Simulation summary

## adsorbate-free Cu(100) surface, ordered monolayer of the alkyne C8H6 (R-C≡CH → RCC* + ½ H2, R = phenyl), 5.26 molecules/nm², 2 per cell
optB88-vdW on rev-vdW-DF2 geometries results
remark: not checked against measurements
reaction energy per molecule (from the uncoated surface and the gas, negative if favourable): -1.29 eV

## bare Ir(111), ordered monolayer of the carboxylic acid C7H6O2 (R-COOH → RCOO* + ½ H2, R = phenyl), 5.24 molecules per nm², 2 per cell
rev-vdW-DF2 results
remark: not checked against measurements; a thicker slab probably binds a little more strongly
reaction energy per molecule (from the uncoated surface and the gas, negative if favourable): -1.07 eV
reaction energy per area (from the uncoated surface and the gas, negative if favourable): -5.6 eV/nm²